Simulation summary

crystal	system	method	remark	log10 A (s⁻¹), reaction from the adsorbed state, 250 °C	log10 of the rate constant from the adsorbed state in s⁻¹ at 250 °C
OH-terminated amorphous HfO₂ (6.7 OH nm⁻²)	reaction O-H* + HfCl4 → O-HfCl3* + HCl at a full inhibitor layer of trimethoxy(propyl)silane (bound by Si(nPr)(OMe)3 + H* → SiC5H13O2* + CH4O; 2.5 per nm²), A = 1.19 nm², P = 10 Pa	transition-state theory on r2SCAN+rVV10	not checked against measurements; from a constrained structure, not a true saddle; one patch of a glass that a learned potential made; the true top may be higher; with estimated vibrations	13.1	-1.8
Ru (0001), bare	reaction Hf(NMe2)4 → Hf(NMe2)3* + NMe2* (Hf(NMe2)4 = tetrakis(dimethylamido)hafnium) at a full inhibitor layer of 1,3-dimethylimidazol-2-ylidene (bound by IMe → C5H7N2* + ½ H2; 3.8 per nm²), A = 1.57 nm², P = 10 Pa	transition-state theory on r2SCAN+rVV10	not checked against measurements; from a constrained structure, not a true saddle; with estimated vibrations	8.6	-59.8
bare W(110)	reaction Ru(tmm)(CO)3 → C7H5O3Ru* + H* (by C-H scission; Ru(tmm)(CO)3 = tricarbonyl(trimethylenemethane)ruthenium) at a full inhibitor layer of acetylacetone (enol) (bound by Hacac → C5H7O2* + ½ H2; 2.7 per nm²), 1.48 nm² cell, gas at 10 Pa	transition-state theory on r2SCAN+rVV10	not checked against measurements; from a constrained structure, not a true saddle; the top may be a constrained point on the way into the layer; with estimated vibrations	9.8	-13.7
OH-terminated amorphous SiO₂ (4.1 OH nm⁻²)	reaction O-[C3H9Si]* + InMe3 → O-InMe2* + [C3H9Si]Me (InMe3 = trimethylindium) at a full inhibitor layer of (dimethylamino)trimethylsilane (bound by SiMe3(NMe2) + H* → SiC3H9* + C2H7N; 2.8 per nm²), A = 1.45 nm², P = 10 Pa	transition-state theory on r2SCAN+rVV10	not checked against measurements; one patch of a glass that a learned potential made; the slab has a lower form; with estimated vibrations	9.5	-11.0